Calculated properties

- tetragonal P42/nmc HfO2 with Lu substituting 6.25% of the cation sites and charge-compensating vacancies on 1.56% of the O sites, clamped to the polar phase's (111) plane at -2% biaxial strain, in its own lowest orientation, one quasi-random Hf30Lu2O63 cell: r2SCAN+rVV10 (remark: the tetragonal cell is distorted, and is tetragonal only on average) average dynamical charge of Lu, Born (transverse) 3.92 e, average dynamical charge of Hf, Born (transverse) 5.17 e, average dynamical charge of O, Born (transverse) -2.58 e